Relaxed structures from a DFT study of Pt at the coincidence interface of Ru(0001) with Ti-terminated TiN(111)

They can include metastable forms and reference structures, such as a clean host or a free molecule. Learned potentials proposed many of the starting structures, and made any amorphous part.

A periodic cell (N39PtRu95Ti52), relaxed in r2SCAN with the first 42 atoms held:
187
Lattice="10.8172 0 0 -5.4086 9.368 0 5.4086 -3.1227 22.3658" pbc="T T T"
N 11.245 -1.65 18.346
N 12.058 1.209 18.323
N 4.123 1.935 18.346
N 9.988 3.342 18.346
N 8.332 -2.351 18.398
N 14.12 -0.964 18.357
N 6.186 -0.238 18.398
N 9.146 0.509 18.357
N 7.038 2.648 18.37
N 2.091 4.081 18.357
N 4.997 4.837 18.37
N 7.913 5.509 18.37
N 0.021 6.216 18.398
Ti 4.906 -1.505 19.528
Ti 7.875 -0.608 19.528
Ti 10.822 0.037 19.503
Ti 2.873 0.724 19.503
Ti 5.772 1.468 19.542
Ti 11.661 2.865 19.503
Ti 6.649 4.332 19.535
Ti 9.567 5.004 19.542
Ti 1.758 5.74 19.528
Ti 4.608 6.523 19.542
Ti 12.869 -2.195 19.551
Ti 8.705 2.208 19.551
Ti 3.782 3.613 19.551
Ru 5.323 3.512 21.736
Ru 8.022 3.593 21.736
Ru 6.603 5.89 21.736
Ru 10.685 -1.152 21.754
Ru 13.416 -1.059 21.762
Ru 3.972 1.2 21.754
Ru 6.758 1.179 21.762
Ru 9.415 1.167 21.762
Ru 12.058 1.209 21.77
Ru 2.526 3.518 21.762
Ru 10.7 3.578 21.754
Ru 3.865 5.813 21.762
Ru 9.325 6.002 21.762
Ru 8.022 -1.197 21.864
Ru 5.342 -1.083 21.864
Ru 1.175 5.907 21.864
Ru 5.282 0.409 1.532
Ru 7.979 0.439 1.531
Ru 3.955 2.764 1.549
Ru 6.642 2.768 1.52
Ru -0.079 5.11 1.531
Ru 2.615 5.134 1.532
Ru 5.301 5.127 1.521
Ru 8.014 5.107 1.521
Ru -1.454 7.43 1.531
Ru 1.243 7.457 1.504
Ru 3.938 7.485 1.533
Ru 2.593 0.403 1.584
Ru 10.686 0.449 1.584
Ru 1.269 2.785 1.584
Ru 9.361 2.784 1.556
Ru 6.641 7.455 1.55
Ru 6.65 -0.355 3.647
Ru 5.309 1.984 3.645
Ru 8 1.997 3.642
Ru -1.452 4.348 3.644
Ru 3.957 4.34 3.644
Ru 6.652 4.336 3.644
Ru -2.811 6.671 3.644
Ru -0.097 6.678 3.645
Ru 2.596 6.686 3.646
Ru 5.291 6.678 3.647
Ru 1.236 -0.357 3.672
Ru 3.958 -0.369 3.653
Ru 9.337 -0.345 3.656
Ru -0.108 2.007 3.67
Ru 2.611 1.991 3.67
Ru 1.261 4.354 3.658
Ru 2.605 0.424 5.791
Ru 5.312 0.432 5.819
Ru 8.002 0.447 5.817
Ru 10.702 0.442 5.789
Ru 1.259 2.786 5.79
Ru 3.976 2.774 5.81
Ru 6.663 2.783 5.816
Ru 9.355 2.799 5.805
Ru -0.104 5.129 5.815
Ru 2.61 5.119 5.82
Ru 5.309 5.111 5.819
Ru 8.001 5.123 5.813
Ru 6.645 7.444 5.81
Ru -1.461 7.451 5.816
Ru 1.249 7.464 5.822
Ru 3.947 7.461 5.821
Ru 3.952 -0.357 7.908
Ru 12.042 -0.356 7.874
Ru 6.672 -0.338 7.944
Ru 9.356 -0.33 7.917
Ru 2.627 1.983 7.877
Ru 5.334 1.989 7.931
Ru 8.032 2.019 7.914
Ru 10.727 2.031 7.864
Ru 1.259 4.343 7.922
Ru 3.965 4.313 7.929
Ru 9.362 4.377 7.912
Ru -0.109 6.69 7.939
Ru 2.604 6.673 7.939
Ru 5.288 6.663 7.931
Ru 7.982 6.685 7.93
Ru 6.662 4.338 7.961
Ru 2.566 0.391 9.956
Ru 10.723 0.493 9.963
Ru 1.346 2.763 9.98
Ru 5.299 0.364 10.069
Ru 8.031 0.455 10.097
Ru 3.987 2.664 10.064
Ru 6.687 2.776 10.097
Pt 9.453 2.867 10.142
Ru 2.612 5.106 10.072
Ru 5.286 5.082 10.093
Ru -0.021 5.194 10.079
Ru 7.972 5.179 10.106
Ru -1.48 7.475 10.074
Ru 1.256 7.463 10.056
Ru 3.896 7.509 10.065
Ru 6.552 7.495 10.063
Ti 5.014 -1.435 12.327
Ti 7.879 -0.748 12.327
Ti 10.819 -0.104 12.299
Ti 2.978 0.793 12.301
Ti 5.829 1.487 12.285
Ti 8.664 2.12 12.349
Ti 0.729 2.91 12.314
Ti 3.725 3.656 12.287
Ti 6.644 4.329 12.301
Ti 9.514 5.055 12.282
Ti 1.63 5.792 12.331
Ti 4.588 6.451 12.283
Ti 7.521 7.189 12.292
N 12.513 -0.473 13.43
N 10.367 1.638 13.437
N 2.456 2.442 13.436
N 9.554 -1.222 13.48
N 4.581 0.254 13.476
N 7.452 0.938 13.502
N 5.378 3.151 13.466
N 8.296 3.823 13.465
N 0.386 4.575 13.478
N 3.305 5.315 13.488
N 6.255 6.01 13.464
N -1.646 6.724 13.487
N 1.237 7.449 13.513
Ti 12.047 1.201 14.632
Ti 11.235 -1.68 14.67
Ti 3.324 -0.957 14.664
Ti 6.219 -0.237 14.683
Ti 9.141 0.474 14.676
Ti 4.139 1.937 14.67
Ti 7.038 2.641 14.69
Ti 9.965 3.358 14.672
Ti 2.065 4.091 14.666
Ti 4.978 4.828 14.677
Ti 7.909 5.516 14.676
Ti -0.003 6.239 14.681
Ti 2.902 6.978 14.683
N 12.899 -2.16 15.91
N 4.982 -1.441 15.936
N 7.889 -0.716 15.938
N 10.812 0.002 15.9
N 2.901 0.729 15.897
N 5.8 1.449 15.925
N 8.717 2.159 15.915
N 11.636 2.884 15.898
N 3.731 3.62 15.911
N 6.645 4.331 15.919
N 9.561 5.038 15.924
N 1.657 5.772 15.937
N 4.575 6.499 15.923
Ti 6.647 -1.915 17.198
Ti 9.563 -1.19 17.168
Ti 12.483 -0.47 17.151
Ti 4.562 0.246 17.169
Ti 7.468 0.968 17.166
Ti 10.39 1.678 17.153
Ti 2.48 2.417 17.152
Ti 5.383 3.138 17.158
Ti 8.314 3.831 17.16
Ti 0.411 4.567 17.169
Ti 3.327 5.3 17.163
Ti 6.248 6.021 17.156
Ti 9.148 6.722 17.163

A periodic cell (N39PtRu95Ti52), relaxed in r2SCAN with the first 42 atoms held:
187
Lattice="10.8172 0 0 -5.4086 9.368 0 5.4086 -3.1227 22.3658" pbc="T T T"
N 11.245 -1.65 18.346
N 12.058 1.209 18.323
N 4.123 1.935 18.346
N 9.988 3.342 18.346
N 8.332 -2.351 18.398
N 14.12 -0.964 18.357
N 6.186 -0.238 18.398
N 9.146 0.509 18.357
N 7.038 2.648 18.37
N 2.091 4.081 18.357
N 4.997 4.837 18.37
N 7.913 5.509 18.37
N 0.021 6.216 18.398
Ti 4.906 -1.505 19.528
Ti 7.875 -0.608 19.528
Ti 10.822 0.037 19.503
Ti 2.873 0.724 19.503
Ti 5.772 1.468 19.542
Ti 11.661 2.865 19.503
Ti 6.649 4.332 19.535
Ti 9.567 5.004 19.542
Ti 1.758 5.74 19.528
Ti 4.608 6.523 19.542
Ti 12.869 -2.195 19.551
Ti 8.705 2.208 19.551
Ti 3.782 3.613 19.551
Ru 5.323 3.512 21.736
Ru 8.022 3.593 21.736
Ru 6.603 5.89 21.736
Ru 10.685 -1.152 21.754
Ru 13.416 -1.059 21.762
Ru 3.972 1.2 21.754
Ru 6.758 1.179 21.762
Ru 9.415 1.167 21.762
Ru 12.058 1.209 21.77
Ru 2.526 3.518 21.762
Ru 10.7 3.578 21.754
Ru 3.865 5.813 21.762
Ru 9.325 6.002 21.762
Ru 8.022 -1.197 21.864
Ru 5.342 -1.083 21.864
Ru 1.175 5.907 21.864
Ru 5.277 0.406 1.532
Ru 7.974 0.436 1.53
Ru 3.95 2.762 1.549
Ru 6.638 2.765 1.521
Ru 9.356 2.781 1.549
Ru -0.084 5.107 1.532
Ru 2.611 5.131 1.53
Ru 5.297 5.125 1.522
Ru 8.009 5.105 1.522
Ru -1.459 7.427 1.531
Ru 1.238 7.455 1.504
Ru 3.934 7.482 1.531
Ru 6.636 7.454 1.549
Ru 2.588 0.4 1.583
Ru 10.683 0.445 1.59
Ru 1.265 2.781 1.584
Ru 6.641 -0.359 3.647
Ru 5.3 1.979 3.645
Ru 7.99 1.993 3.647
Ru -1.461 4.342 3.645
Ru 3.949 4.335 3.644
Ru 6.645 4.331 3.643
Ru -2.82 6.666 3.644
Ru -0.106 6.672 3.646
Ru 2.587 6.68 3.645
Ru 5.283 6.672 3.649
Ru 1.229 -0.362 3.67
Ru 3.95 -0.373 3.653
Ru 9.328 -0.35 3.65
Ru -0.118 2.004 3.67
Ru 2.604 1.986 3.672
Ru 1.252 4.349 3.653
Ru 2.593 0.415 5.788
Ru 5.298 0.425 5.82
Ru 7.989 0.437 5.816
Ru 10.687 0.435 5.788
Ru 1.245 2.782 5.786
Ru 3.96 2.767 5.811
Ru 6.652 2.775 5.818
Ru 9.341 2.793 5.805
Ru -0.117 5.119 5.82
Ru 2.599 5.114 5.817
Ru 5.295 5.107 5.818
Ru 7.989 5.115 5.817
Ru -1.474 7.444 5.818
Ru 6.634 7.438 5.807
Ru 1.236 7.454 5.822
Ru 3.931 7.451 5.814
Ru 3.935 -0.365 7.91
Ru 12.031 -0.365 7.854
Ru 6.652 -0.349 7.94
Ru 9.333 -0.349 7.891
Ru 2.608 1.97 7.88
Ru 5.316 1.983 7.93
Ru 8.016 2.01 7.936
Ru 10.7 2.032 7.862
Ru 1.247 4.332 7.911
Ru 3.949 4.304 7.928
Ru 9.34 4.357 7.931
Ru -0.126 6.679 7.94
Ru 2.585 6.661 7.94
Ru 5.27 6.657 7.934
Ru 7.967 6.679 7.932
Ru 6.644 4.331 7.957
Ru 2.561 0.374 9.967
Pt 10.68 0.493 10.02
Ru 1.301 2.777 9.971
Ru 5.283 0.354 10.063
Ru 7.982 0.436 10.08
Ru 3.966 2.663 10.069
Ru 6.689 2.775 10.096
Ru 9.42 2.871 10.079
Ru -0.049 5.146 10.072
Ru 2.591 5.083 10.069
Ru 5.271 5.065 10.092
Ru 7.967 5.153 10.09
Ru -1.494 7.462 10.074
Ru 1.232 7.454 10.062
Ru 3.866 7.483 10.072
Ru 6.549 7.472 10.072
Ti 5.018 -1.43 12.329
Ti 7.886 -0.742 12.331
Ti 2.993 0.8 12.299
Ti 5.844 1.488 12.283
Ti 8.688 2.146 12.291
Ti 0.73 2.932 12.309
Ti 3.735 3.66 12.291
Ti 6.65 4.333 12.299
Ti 9.517 5.052 12.283
Ti 1.642 5.801 12.327
Ti 4.595 6.456 12.281
Ti 7.528 7.195 12.288
Ti 10.835 -0.096 12.365
N 12.522 -0.467 13.444
N 10.379 1.648 13.437
N 2.464 2.447 13.436
N 9.564 -1.215 13.486
N 4.59 0.258 13.477
N 7.464 0.945 13.492
N 5.388 3.154 13.464
N 8.302 3.825 13.465
N 0.391 4.585 13.479
N 3.313 5.321 13.488
N 6.262 6.013 13.465
N -1.64 6.728 13.488
N 1.242 7.454 13.512
Ti 12.063 1.213 14.643
Ti 11.24 -1.682 14.683
Ti 3.325 -0.951 14.664
Ti 6.223 -0.236 14.684
Ti 9.142 0.486 14.673
Ti 4.151 1.942 14.671
Ti 7.048 2.64 14.678
Ti 9.971 3.359 14.673
Ti 2.072 4.098 14.666
Ti 4.986 4.829 14.678
Ti 7.915 5.523 14.676
Ti 0.002 6.244 14.682
Ti 2.911 6.987 14.682
N 12.904 -2.159 15.914
N 4.987 -1.438 15.936
N 7.893 -0.712 15.937
N 10.815 0.007 15.902
N 2.907 0.732 15.899
N 5.807 1.453 15.924
N 8.72 2.163 15.913
N 11.64 2.89 15.9
N 3.736 3.622 15.911
N 6.65 4.331 15.917
N 9.565 5.041 15.923
N 1.661 5.776 15.936
N 4.578 6.499 15.926
Ti 6.65 -1.914 17.2
Ti 9.563 -1.188 17.17
Ti 12.486 -0.47 17.154
Ti 4.564 0.247 17.168
Ti 7.47 0.97 17.162
Ti 10.392 1.679 17.154
Ti 2.482 2.419 17.153
Ti 5.385 3.139 17.158
Ti 8.315 3.832 17.157
Ti 0.412 4.567 17.169
Ti 3.329 5.302 17.162
Ti 6.25 6.022 17.158
Ti 9.151 6.723 17.163

A periodic cell (N39PtRu95Ti52), relaxed in r2SCAN with the first 42 atoms held:
187
Lattice="10.8172 0 0 -5.4086 9.368 0 5.4086 -3.1227 22.3658" pbc="T T T"
N 11.245 -1.65 18.346
N 12.058 1.209 18.323
N 4.123 1.935 18.346
N 9.988 3.342 18.346
N 8.332 -2.351 18.398
N 14.12 -0.964 18.357
N 6.186 -0.238 18.398
N 9.146 0.509 18.357
N 7.038 2.648 18.37
N 2.091 4.081 18.357
N 4.997 4.837 18.37
N 7.913 5.509 18.37
N 0.021 6.216 18.398
Ti 4.906 -1.505 19.528
Ti 7.875 -0.608 19.528
Ti 10.822 0.037 19.503
Ti 2.873 0.724 19.503
Ti 5.772 1.468 19.542
Ti 11.661 2.865 19.503
Ti 6.649 4.332 19.535
Ti 9.567 5.004 19.542
Ti 1.758 5.74 19.528
Ti 4.608 6.523 19.542
Ti 12.869 -2.195 19.551
Ti 8.705 2.208 19.551
Ti 3.782 3.613 19.551
Ru 5.323 3.512 21.736
Ru 8.022 3.593 21.736
Ru 6.603 5.89 21.736
Ru 10.685 -1.152 21.754
Ru 13.416 -1.059 21.762
Ru 3.972 1.2 21.754
Ru 6.758 1.179 21.762
Ru 9.415 1.167 21.762
Ru 12.058 1.209 21.77
Ru 2.526 3.518 21.762
Ru 10.7 3.578 21.754
Ru 3.865 5.813 21.762
Ru 9.325 6.002 21.762
Ru 8.022 -1.197 21.864
Ru 5.342 -1.083 21.864
Ru 1.175 5.907 21.864
Ru 5.275 0.407 1.532
Ru 7.971 0.437 1.53
Ru 3.948 2.763 1.549
Ru 6.635 2.767 1.521
Ru 9.354 2.783 1.55
Ru -0.086 5.109 1.533
Ru 2.608 5.133 1.532
Ru 5.294 5.126 1.521
Ru 8.007 5.107 1.522
Ru -1.461 7.428 1.535
Ru 1.236 7.455 1.505
Ru 3.931 7.483 1.536
Ru 2.585 0.401 1.585
Ru 10.679 0.445 1.586
Ru 1.263 2.784 1.587
Ru 6.633 7.455 1.552
Ru 6.636 -0.356 3.646
Ru 5.296 1.98 3.646
Ru 7.987 1.995 3.645
Ru -1.466 4.344 3.645
Ru 3.945 4.337 3.644
Ru 6.641 4.333 3.644
Ru -2.822 6.664 3.644
Ru -0.111 6.676 3.65
Ru 2.585 6.684 3.647
Ru 5.277 6.671 3.646
Ru 1.222 -0.358 3.675
Ru 3.949 -0.37 3.652
Ru 9.319 -0.346 3.654
Ru -0.125 2.008 3.668
Ru 2.602 1.991 3.67
Ru 1.247 4.349 3.655
Ru 2.601 0.429 5.762
Ru 5.292 0.426 5.822
Ru 7.982 0.44 5.821
Ru 10.664 0.446 5.762
Ru 1.238 2.783 5.792
Ru 3.956 2.772 5.81
Ru 6.643 2.78 5.821
Ru 9.335 2.796 5.809
Ru -0.124 5.124 5.817
Ru 2.595 5.116 5.816
Ru 5.287 5.109 5.818
Ru 7.983 5.117 5.816
Ru -1.48 7.45 5.821
Ru 6.626 7.424 5.779
Ru 1.23 7.459 5.822
Ru 3.927 7.455 5.823
Ru 3.934 -0.357 7.924
Pt 12.003 -0.362 7.885
Ru 6.64 -0.343 7.947
Ru 9.317 -0.336 7.929
Ru 2.609 1.985 7.88
Ru 5.307 1.986 7.936
Ru 8.005 2.017 7.935
Ru 10.682 2.031 7.883
Ru 1.239 4.341 7.908
Ru 3.942 4.307 7.933
Ru 9.331 4.363 7.931
Ru 5.262 6.644 7.94
Ru -0.133 6.684 7.941
Ru 2.576 6.665 7.943
Ru 7.962 6.667 7.936
Ru 6.636 4.335 7.963
Ru 2.538 0.396 10.003
Ru 10.646 0.519 10.016
Ru 1.283 2.776 9.952
Ru 5.268 0.357 10.078
Ru 7.992 0.449 10.075
Ru 3.951 2.665 10.072
Ru 6.676 2.779 10.102
Ru 9.418 2.863 10.074
Ru -0.058 5.15 10.07
Ru 2.579 5.088 10.077
Ru 5.26 5.074 10.098
Ru 7.958 5.156 10.1
Ru -1.498 7.461 10.075
Ru 1.223 7.459 10.065
Ru 3.854 7.495 10.072
Ru 6.518 7.48 10.112
Ti 5.02 -1.433 12.331
Ti 7.895 -0.748 12.332
Ti 10.842 -0.098 12.315
Ti 2.996 0.794 12.308
Ti 5.848 1.488 12.285
Ti 8.704 2.131 12.29
Ti 0.735 2.917 12.302
Ti 3.742 3.659 12.294
Ti 6.658 4.328 12.302
Ti 9.52 5.049 12.284
Ti 1.643 5.797 12.329
Ti 4.603 6.455 12.284
Ti 7.528 7.194 12.291
N 12.529 -0.469 13.445
N 10.384 1.645 13.443
N 2.468 2.445 13.436
N 9.568 -1.216 13.48
N 4.596 0.255 13.483
N 7.47 0.942 13.49
N 5.392 3.151 13.466
N 8.307 3.821 13.464
N 0.394 4.578 13.475
N 3.316 5.319 13.488
N 6.266 6.011 13.467
N -1.636 6.725 13.491
N 1.247 7.453 13.512
Ti 12.064 1.208 14.638
Ti 11.242 -1.679 14.676
Ti 3.333 -0.956 14.669
Ti 6.229 -0.238 14.684
Ti 9.149 0.482 14.669
Ti 4.155 1.94 14.674
Ti 7.054 2.638 14.677
Ti 9.975 3.36 14.671
Ti 2.074 4.094 14.664
Ti 4.988 4.828 14.68
Ti 7.919 5.522 14.679
Ti 0.007 6.242 14.682
Ti 2.913 6.982 14.684
N 12.905 -2.16 15.913
N 4.99 -1.439 15.937
N 7.897 -0.713 15.937
N 10.818 0.005 15.9
N 2.908 0.731 15.9
N 5.81 1.451 15.924
N 8.724 2.161 15.911
N 11.642 2.887 15.898
N 3.737 3.621 15.912
N 6.652 4.33 15.917
N 9.568 5.039 15.923
N 1.663 5.773 15.937
N 4.581 6.499 15.925
Ti 6.651 -1.914 17.2
Ti 9.565 -1.189 17.169
Ti 12.486 -0.47 17.152
Ti 4.565 0.247 17.169
Ti 7.472 0.97 17.162
Ti 10.392 1.678 17.152
Ti 2.483 2.418 17.153
Ti 5.387 3.138 17.158
Ti 8.316 3.831 17.157
Ti 0.413 4.567 17.168
Ti 3.33 5.301 17.162
Ti 6.251 6.022 17.158
Ti 9.152 6.721 17.162

A slab (N39PtRu96Ti52, net moment 7.4 μB), relaxed in r2SCAN with the first 42 atoms held:
188
Lattice="10.8172 0 0 -5.4086 9.368 0 0 0 33.02" pbc="T T F"
N 9.146 0.509 12.517
N 1.241 1.209 12.483
N 4.123 1.935 12.506
N 7.038 2.648 12.53
N -0.829 3.342 12.506
N 2.091 4.081 12.517
N 4.997 4.837 12.53
N -2.904 5.509 12.53
N 5.836 7.718 12.506
N -2.106 8.404 12.517
N 0.021 6.216 12.559
N 2.923 7.017 12.559
N 0.777 9.129 12.559
Ti 0.005 0.037 13.664
Ti 2.873 0.724 13.664
Ti 5.772 1.468 13.702
Ti 8.705 2.208 13.712
Ti 0.844 2.865 13.664
Ti 3.782 3.613 13.712
Ti 6.649 4.331 13.696
Ti -1.25 5.003 13.702
Ti 1.758 5.74 13.688
Ti 4.608 6.523 13.702
Ti -3.357 7.173 13.712
Ti -0.503 7.863 13.688
Ti 2.466 8.76 13.688
Ru 1.241 1.209 15.93
Ru 3.972 1.2 15.915
Ru 6.758 1.179 15.923
Ru 9.415 1.167 15.922
Ru 2.525 3.518 15.922
Ru 5.323 3.512 15.897
Ru -0.117 3.578 15.915
Ru 8.022 3.593 15.897
Ru 3.865 5.813 15.923
Ru 6.602 5.89 15.897
Ru -1.492 6.002 15.923
Ru 5.276 8.216 15.915
Ru -2.811 8.309 15.922
Ru 1.175 5.907 16.024
Ru 2.613 8.171 16.024
Ru -0.067 8.285 16.024
Pt 5.819 7.691 4.653
Ti 2.91 0.731 6.503
Ti 5.819 1.448 6.499
Ti 8.73 2.16 6.508
Ti 0.822 2.88 6.508
Ti 3.743 3.619 6.508
Ti 6.649 4.328 6.5
Ti -1.266 5.06 6.508
Ti 1.665 5.78 6.512
Ti 4.576 6.5 6.471
Ti -3.347 7.217 6.471
Ti -0.43 7.936 6.513
Ti 2.484 8.655 6.507
Ti 5.404 9.36 6.471
N 4.57 0.248 7.624
N 7.477 0.967 7.625
N -0.43 1.699 7.623
N 2.492 2.412 7.617
N 5.4 3.13 7.621
N 8.312 3.847 7.618
N 0.41 4.572 7.615
N 3.314 5.287 7.628
N 6.235 6.012 7.615
N -1.657 6.729 7.628
N 1.239 7.455 7.626
N 4.152 8.175 7.618
N -3.75 8.894 7.614
Ti 9.145 0.499 8.83
Ti 1.234 1.213 8.822
Ti 4.153 1.927 8.829
Ti 7.062 2.651 8.827
Ti -0.839 3.374 8.829
Ti 2.076 4.09 8.828
Ti 4.978 4.814 8.831
Ti -2.91 5.533 8.831
Ti -0.001 6.251 8.836
Ti 2.904 6.97 8.839
Ti 5.815 7.695 8.825
Ti -2.082 8.403 8.831
Ti 0.823 9.132 8.836
N 10.808 0.007 10.069
N 2.905 0.727 10.067
N 5.812 1.45 10.081
N 8.721 2.168 10.075
N 0.823 2.892 10.07
N 3.737 3.617 10.075
N 6.649 4.333 10.076
N -1.253 5.047 10.082
N 1.659 5.775 10.091
N 4.572 6.497 10.081
N -3.329 7.209 10.075
N -0.42 7.93 10.09
N 2.486 8.655 10.088
Ti 4.562 0.243 11.334
Ti 7.467 0.969 11.332
Ti -0.428 1.68 11.322
Ti 2.484 2.417 11.322
Ti 5.388 3.138 11.324
Ti 8.313 3.835 11.324
Ti 0.416 4.569 11.334
Ti 3.329 5.304 11.332
Ti 6.246 6.022 11.321
Ti -1.666 6.72 11.332
Ti 4.151 8.183 11.331
Ti -3.742 8.894 11.319
Ti 1.241 7.455 11.36
Ru -0.113 2.002 18.044
Ru 2.601 1.983 18.045
Ru 6.647 4.332 18.031
Ru -4.181 9.01 18.045
Ru 5.324 1.983 18.056
Ru 8.02 2.008 18.056
Ru 1.228 4.332 18.074
Ru 3.948 4.305 18.056
Ru -1.475 4.361 18.056
Ru 2.587 6.647 18.111
Ru -2.844 6.682 18.056
Ru -0.136 6.691 18.111
Ru 5.275 6.652 18.056
Ru -1.461 9.025 18.073
Ru 1.264 9.026 18.11
Ru 3.949 9.007 18.073
Ru 1.239 1.209 20.157
Ru 3.947 1.216 20.17
Ru 6.659 1.222 20.176
Ru 9.357 1.214 20.168
Ru 2.592 3.543 20.168
Ru 5.301 3.547 20.166
Ru -0.122 3.551 20.169
Ru 7.999 3.558 20.166
Ru -1.484 5.896 20.176
Ru 1.231 5.887 20.196
Ru 3.949 5.875 20.176
Ru 6.641 5.889 20.167
Ru -2.824 8.238 20.168
Ru -0.115 8.245 20.196
Ru 2.6 8.231 20.196
Ru 5.299 8.228 20.169
Ru -0.113 1.991 22.329
Ru 2.588 1.988 22.329
Ru 5.294 1.99 22.333
Ru 8.002 1.992 22.333
Ru -1.468 4.334 22.333
Ru 1.236 4.329 22.33
Ru 3.94 4.328 22.333
Ru 6.645 4.333 22.321
Ru -2.824 6.678 22.333
Ru -0.118 6.674 22.333
Ru 2.59 6.672 22.333
Ru 5.292 6.674 22.333
Ru -4.174 9.019 22.329
Ru -1.471 9.019 22.33
Ru 1.238 9.019 22.333
Ru 3.945 9.018 22.331
Ru 1.236 1.21 24.471
Ru 3.94 1.211 24.47
Ru 6.645 1.211 24.468
Ru 9.35 1.209 24.469
Ru -0.116 3.55 24.47
Ru 2.588 3.551 24.469
Ru 5.294 3.552 24.468
Ru 7.996 3.552 24.468
Ru -1.47 5.893 24.468
Ru 1.236 5.892 24.472
Ru 3.942 5.893 24.468
Ru 6.645 5.892 24.468
Ru -2.82 8.237 24.469
Ru -0.117 8.236 24.472
Ru 2.59 8.236 24.472
Ru 5.294 8.236 24.47
Ru -0.117 1.99 26.514
Ru 2.59 1.992 26.514
Ru 5.295 1.994 26.515
Ru 7.998 1.992 26.515
Ru -1.47 4.332 26.515
Ru 1.236 4.333 26.513
Ru 3.943 4.332 26.515
Ru 6.646 4.333 26.514
Ru -2.82 6.674 26.515
Ru -0.116 6.676 26.513
Ru 2.588 6.673 26.513
Ru 5.296 6.673 26.515
Ru -4.17 9.015 26.515
Ru -1.466 9.018 26.514
Ru 1.24 9.017 26.513
Ru 3.942 9.016 26.513
